{"compound": "CaAl2Te4", "space_group": "I422", "method": "PET-MAD-S 1.6 (machine-learned potential)", "remark": "without LO-TO splitting", "ω_max(Γ) [cm-1]": 354}
{"compound": "Bi2Sc3ZrLa4Sb2", "space_group": "C2", "method": "PET-OMat-S (machine-learned potential)", "elastic-constant Debye temperature TD [K]": 209.4}
{"compound": "GaIn5Se4S2", "space_group": "P3m1", "system": "P(S) center (site 2 of 2), substituted fraction x = 1/6", "method": "r2SCAN+D3(BJ)", "substitutional energy [eV]": 2.1}
{"compound": "BiSn3LiTe5", "space_group": "R3m", "system": "(11-20) surface, slab thickness = 4.4 Å", "method": "GGA-PBEsol", "γ_surf [J m-2]": 0.3}
{"compound": "MnCo4Ni4", "space_group": "I4/mmm", "method": "r²SCAN", "elastic constant C13 [GPa]": 170.8, "elastic constant C33 [GPa]": 275.1, "elastic constant C44 [GPa]": 138.4, "maximum site-projected spin moment [μB]": 3.563, "isotropic Poisson ratio (VRH)": 0.304, "polycrystalline P-wave velocity [km s⁻¹]": 6.003}
{"compound": "Ni2RhRu", "space_group": "I-4m2", "method": "GGA-PBEsol", "minimum optical phonon frequency ω_min at the Γ point (imaginary modes negative) [cm-1]": 192.6}
{"compound": "TiHf3S4Se4", "space_group": "P-3m1", "system": "Cl(S) center (site 2 of 2), substituted fraction x = 1/12", "method": "r2SCAN+rVV10", "substitutional energy [eV]": 0.0}
{"compound": "Cr3HfC2N2", "space_group": "P-1", "method": "HSE", "average DOS within approximately ±0.4 eV of the Fermi level [states/eV per atom]": 0.212}